Computed values

According to HISS, a V_N–F complex near the Si3N4/polar GaN interface (3.9 Å deep in GaN, interface 1, Ga-face (0001) GaN/Si3N4) (remark: one site in one model; not checked against measurements) has a F binding energy at fixed charge state q = +2 (free-atom reference, positive = bound) of 6.48 eV, a F binding energy at fixed charge state q = +1 (free-atom reference, positive = bound) of 4.18 eV, a F binding energy at fixed charge state q = 0 (free-atom reference, positive = bound) of 4.66 eV, a F binding energy Eb (free-atom reference, EF at the GaN VBM, positive = bound) of 5.57 eV, an energy released on binding a free F atom with the Fermi level in the middle of the GaN band gap of 5.29 eV and a F removal energy referenced to the free atom at EF = Ev + Eg of GaN (positive if bound) of 4.24 eV.
At the r2SCAN level, an F-decorated As vacancy near the Al2O3 interface on the Ga-terminated GaAs(001) surface (1.7 Å from interface 1 into the GaAs, whose upper (001) face is cation-terminated and abuts Al2O3) (remark: one site in one model; the defect moves or rebonds away from this site; includes a wider rearrangement of the stack; a lower state of another sort isn't counted; not checked against measurements) shows a F binding energy at fixed charge state q = +1 (free-atom reference, positive = bound) of 4.34 eV.
At the r2SCAN level, defect complex of N_O and F near the interface of amorphous SiO2 on amorphous InGaZnO4 (depth in a-InGaZnO4 = 3.0 Å, relative to interface 1) (remark: one site in one model; includes a wider rearrangement of the stack; its depth differs with its charge; not checked against measurements) shows a F binding energy at fixed charge state q = +1 (free-atom reference, positive = bound) of 3.59 eV.